Simulation summary

trigonal tantalum niobium silver sulfide (TaNbAgS4) [P3m1], sheet, 2L; rVV10 (remark: doubtful); work function: 5.9 eV
NbCo3 intermetallic, (0001) film, approximately 14 Å thick, with Cu on the outermost Co sites; DFT-HSE06; density of states within about 0.2 eV of the Fermi level: 0.292 states/eV per atom; spin polarisation near the Fermi level: -17.42 %; largest spin moment on one atom: 1.242 μB
Ba2Zn2PAsO [Cm], (010) surface, 6.1 Å film; DFT-PBEsol; surface energy: 0.8 J/m²
Ge8SSe7 [Cm], neutral Ge-on-Se antisite (site 3 of 5), 32-atom cell, from the pure elements; SG4 (remark: doubtful: it includes the strain energy of another functional's geometry); formation energy: 1.9 eV
monoclinic Au8In intermetallic [C2/m], (1 0 0) facet, film 8.6 angstroms in thickness; DFT (LDA); work function: 5.1 eV
hexagonal SrCuBi intermetallic [P-6m2]; DFT-HSE06; density of states within about 0.4 eV of the Fermi level: 0.139 states/eV per atom
hexagonal Ti4SiC2Sb [P-6m2]; rev-vdW-DF2; density of states within about 0.4 eV of the Fermi level: 0.545 states/eV per atom
orthorhombic Ta3Ir5 intermetallic [Cmmm], neutral point defect V_Ta (next to 10 Ir and 2 Ta), cell size N_atoms = 32; DFT-r2SCAN; density of states within about 0.4 eV of the Fermi level: 0.573 states/eV per atom
monoclinic Sn4PtS9Se [Cm], sheet, 2L; HISS (remark: doubtful); ionization energy: 7.5 eV
trigonal magnesium zinc aluminum germanide (Mg3ZnAl3Ge2) [P31m]; DFT-PBEsol; density of states within about 0.4 eV of the Fermi level: 0.300 states/eV per atom
monoclinic CdBiS2Cl [C2/m], (1 1 0) facet, film 11.3 angstroms in thickness; MS-PBEl (remark: doubtful: it includes the strain energy of another functional's geometry); surface energy: 0.2 J/m²
cubic rhodium platinum silicide (RhPtSi) [F-43m], neutral point defect V_Si, 48-atom supercell, referenced to the pure elements; WC (remark: doubtful: it includes the strain energy of another functional's geometry); formation energy: 4.9 eV
cubic strontium calcium silicide (SrCaSi) [F-43m], (1 1 0) facet, film 10.4 angstroms in thickness; DFT-PBEsol; surface energy: 0.7 J/m²
rhombohedral Fe6IrGa intermetallic [R-3m], neutral point defect V_Ir, cell size N_atoms = 32; mBEEF; density of states within about 0.4 eV of the Fermi level: 0.568 states/eV per atom; spin polarisation near the Fermi level: -28.64 %; net spin moment of the cell: 67.41 μB; largest spin moment on one atom: 3.027 μB
La3GeN, (100) film, about 10 Å thick (on the ordered crystal's own axes); DFT-r2SCAN; work function: 2.1 eV
MgHgZn2Te2Se2 [P1]; DFT-r2SCAN; volume: 28 Å³ per atom